Computed values

LDA gives trigonal ordered Mg0.5Zn0.5O [P3m1, #156] (P3m1-type order, 50% pairs of dissimilar atoms) an energy per atom referenced to the P3m1-ordered phase with 38% unlike pairs of -2.845 meV per atom. PBEsol+U gives trigonal ordered Mg0.5Zn0.5Se [P3m1, #156] (P3m1-type order, 12% pairs of dissimilar atoms) (remark: doubtful: it includes the strain energy of another functional's geometry) an energy per atom referenced to the P3m1-ordered phase with 38% unlike pairs of -3.768 meV per atom.